AuAlSe₂ (No. 84), on the lattice of AgAlSe2
functional: HSE06
calculated smallest valence-to-conduction band gap at the same k-point: 4.079 eV

bct Si (No. 139), at 2 GPa
functional: r2SCAN0
calculated smallest valence-to-conduction band gap at the same k-point: 1.691 eV
experiment: Si (phase not stated) at ambient pressure: smallest direct gap 3.4 eV (4.2 K, at Γ point)

Zn2SiO4 (I-42d), at 6 GPa
functional: DD-r2SCANH
calculated smallest valence-to-conduction band gap at the same k-point: 6.683 eV
experiment: Zn2SiO4 (willemite, R-3) at ambient pressure: band gap 5.4 eV

Na₂SrSnBr₆ (No. 146), on the lattice of Na2CaSnBr6
functional: rev-vdW-DF2
calculated smallest valence-to-conduction band gap at the same k-point: 3.377 eV

Cs₂KCoH₆ (No. 225)
functional: LDA
calculated smallest valence-to-conduction band gap at the same k-point: 1.687 eV

Ag₂CaPbCl₆ (No. 146)
functional: DD-RSH-CAM
calculated smallest valence-to-conduction band gap at the same k-point: 6.215 eV

marcasite-type OsSb₂
functional: M06
calculated smallest valence-to-conduction band gap at the same k-point: 2.162 eV

AsCl2Br (P1)
functional: rVV10
remark: doubtful: it relaxed to a cell whose proportions differ from the given one's by over 8%
calculated smallest valence-to-conduction band gap at the same k-point: 2.370 eV